Simulation summary

We ran HSE06 hybrid DFT on In$_{3}$AsSb$_{2}$ (Cm) (-0.8% uniaxial strain along [010]) and found that its average DOS within approximately ±0.2 eV of the Fermi level is 0.340 states/eV per atom.
We ran DFT (PBEsol) on Hf$_{2}$CrMn$_{3}$ (R-3m) (+2.4% biaxial strain in the (10-10) plane) and found that its average DOS within approximately ±0.2 eV of the Fermi level is 1.013 states/eV per atom, its degree of spin polarisation around E$_{F}$ is 32.59 %, its maximum local spin moment is 1.013 μB and its mean in-plane stress σ$_{∥}$ (positive = tensile) is 6.303 GPa.
We ran vdW-DF3-opt1 on ordered ScAgCuIn$_{0.5}$Ga$_{0.5}$ (P-4m2) and found that its average DOS within approximately ±0.2 eV of the Fermi level is 0.374 states/eV per atom.
We ran GAM on TiCuB (P-3m1) and found that its average DOS within approximately ±0.2 eV of the Fermi level is 0.475 states/eV per atom.
When MoRu$_{4}$Cu (I422) is calculated with DFT (PBEsol), the average DOS within approximately ±0.2 eV of the Fermi level is 1.261 states/eV per atom.
When MoFeIr2 (P4/mmm) (-1.2% uniaxial strain along [001]) is calculated with mTASK, the average DOS within approximately ±0.2 eV of the Fermi level is 0.575 states/eV per atom and the average v$_{F}$ is 4.628 10⁵ m/s.
When AsTe (Fm-3m) is calculated with DFT (PBEsol), the average DOS within approximately ±0.2 eV of the Fermi level is 0.496 states/eV per atom and the average v$_{F}$ is 15.77 10⁵ m/s.
We ran HSE06 hybrid DFT on Y$_{3}$Sc$_{3}$C$_{2}$ (C2/m) (C2/m order with 50% unlike pairs) and found that its average DOS within approximately ±0.2 eV of the Fermi level is 0.665 states/eV per atom.
We ran DFT-LDA on Ag$_{2}$Cu$_{2}$Al (Imm2) (-3% uniaxial strain along [100], other dimensions held) and found that its average DOS within approximately ±0.2 eV of the Fermi level is 0.268 states/eV per atom.
When ZrCoNi (Cmcm) is calculated with HSE06 hybrid DFT, the average DOS within approximately ±0.2 eV of the Fermi level is 0.503 states/eV per atom, the isotropic shear modulus μ (Hill approximation) is 57.47 GPa, the polycrystalline Young's modulus (Hill) is 156.0 GPa, the Poisson's ratio ν$_{H}$ in the Hill approximation is 0.357, the longitudinal wave speed c$_{L}$ in a polycrystal is 5.565 km s⁻¹ and the v$_{t}$ (polycrystal) is 2.622 km s⁻¹.
When rock-salt mercuric oxide is calculated with DFT-LDA, the average DOS within approximately ±0.2 eV of the Fermi level is 0.399 states/eV per atom and the average v$_{F}$ is 3.124 10⁵ m/s.
When Mg$_{2}$Cu (P-3m1) is calculated with DFT (PBEsol), the average DOS within approximately ±0.2 eV of the Fermi level is 0.349 states/eV per atom.
We ran rev-vdW-DF2 on PtTaS2Se2 (C2/m) and found that its average DOS within approximately ±0.2 eV of the Fermi level is 0.604 states/eV per atom.
We ran HISS on BaPdSb$_{2}$ (Cmcm) (remark: doubtful) and found that its average DOS within approximately ±0.2 eV of the Fermi level is 0.280 states/eV per atom.
We ran mBEEF on Nb$_{2}$MoAs$_{6}$ (C222) and found that its average DOS within approximately ±0.2 eV of the Fermi level is 0.423 states/eV per atom.
When Pd$_{2}$Ga (I4/mcm) is calculated with DFT (PBEsol), the average DOS within approximately ±0.2 eV of the Fermi level is 0.392 states/eV per atom.
When TaFe$_{6}$Cd (P4/mmm) is calculated with DFT (PBEsol), the average DOS within approximately ±0.2 eV of the Fermi level is 0.737 states/eV per atom, the degree of spin polarisation around E$_{F}$ is -61.97 %, the maximum local spin moment is 2.307 μB, the magnetocrystalline anisotropy per atom (positive favours an easy axis over an easy plane) is 0.057 meV per atom, the E$_{MCA}$/V (easy axis positive) is 0.714 MJ/m³ and the local orbital moment on the most magnetic species is 0.072 μB.
We ran r2SCAN meta-GGA on Au$_{5}$Co (Cmmm) and found that its average DOS within approximately ±0.2 eV of the Fermi level is 0.318 states/eV per atom, its degree of spin polarisation around E$_{F}$ is -15.99 % and its maximum local spin moment is 1.988 μB.
When Ru2IrO6 (P-3m1) (-1.6% biaxial strain in the (0001) plane) is calculated with HSE06 hybrid DFT, the average DOS within approximately ±0.2 eV of the Fermi level is 0.275 states/eV per atom.
When PdNi2 (C2/m) (on the lattice of CoNi2) is calculated with r2SCAN meta-GGA, the average DOS within approximately ±0.2 eV of the Fermi level is 1.103 states/eV per atom, the degree of spin polarisation around E$_{F}$ is -79.36 % and the maximum local spin moment is 0.768 μB.
We ran DFT-LDA on ordered CdSe$_{0.5}$Te$_{0.5}$ (P4/nmm) and found that its average DOS within approximately ±0.2 eV of the Fermi level is 0.362 states/eV per atom.
We ran DFT-LDA on Co$_{4}$InSn$_{2}$Sb (I4/mmm) and found that its average DOS within approximately ±0.2 eV of the Fermi level is 0.781 states/eV per atom.
We ran r2SCAN meta-GGA on PdInF6 (P-1) (-1.2% uniaxial strain along [100]) (remark: doubtful: the average over energy may be far from the value at the Fermi level itself, and can even change the other way) and found that its average DOS within approximately ±0.2 eV of the Fermi level is 0.592 states/eV per atom.
We ran HISS on YCrFeCoC (Pmmm) and found that its average DOS within approximately ±0.2 eV of the Fermi level is 0.275 states/eV per atom, its degree of spin polarisation around E$_{F}$ is 27.29 % and its maximum local spin moment is 2.621 μB.
When titanium disulfide (TiS$_{2}$) (R-3m) (at 3 GPa) is calculated with rev-vdW-DF2, the average DOS within approximately ±0.2 eV of the Fermi level is 0.229 states/eV per atom and the average v$_{F}$ is 3.633 10⁵ m/s.
When NiIr$_{2}$Se$_{4}$ (C2/m) is calculated with HSE06 hybrid DFT, the average DOS within approximately ±0.2 eV of the Fermi level is 0.454 states/eV per atom.
When Hf$_{3}$Zr$_{3}$CoBi$_{2}$ (P-62m) is calculated with AM05, the average DOS within approximately ±0.2 eV of the Fermi level is 0.729 states/eV per atom.
When Pu$_{2}$Pt$_{2}$In (P4/mbm) is calculated with HSE06 hybrid DFT (remark: not the ground state), the average DOS within approximately ±0.2 eV of the Fermi level is 0.498 states/eV per atom, the degree of spin polarisation around E$_{F}$ is 6.06 % and the maximum local spin moment is 4.777 μB.
We ran MS-B86bl on Hf$_{6}$P$_{2}$As (P-62m) and found that its average DOS within approximately ±0.2 eV of the Fermi level is 0.671 states/eV per atom.
When Mn4WIn3 (P4/mmm) (on the lattice of Ti4WIn3) is calculated with r2SCAN meta-GGA, the average DOS within approximately ±0.2 eV of the Fermi level is 0.626 states/eV per atom, the degree of spin polarisation around E$_{F}$ is 1.72 % and the maximum local spin moment is 3.959 μB.
We ran DFT-LDA on MgRhCo$_{2}$C (P4/mmm) (+0.75% biaxial strain in the (001) plane) (remark: doubtful: the smearing may have much effect on the result) and found that its average DOS within approximately ±0.2 eV of the Fermi level is 0.923 states/eV per atom, its degree of spin polarisation around E$_{F}$ is -19.83 %, its maximum local spin moment is 0.275 μB, its magnetocrystalline anisotropy per atom (positive favours an easy axis over an easy plane) is -0.006 meV per atom, its E$_{MCA}$/V (easy axis positive) is -0.078 MJ/m³ and its local orbital moment on the most magnetic species is 0.003 μB.
When Ba2SrAlO (P4/mmm) is calculated with DFT-LDA, the average DOS within approximately ±0.2 eV of the Fermi level is 0.681 states/eV per atom, the isotropic shear modulus μ (Hill approximation) is 25.26 GPa, the polycrystalline Young's modulus (Hill) is 63.57 GPa, the C$_{11}$ is 77.00 GPa, the C$_{12}$ is 17.51 GPa and the C$_{13}$ is 31.90 GPa.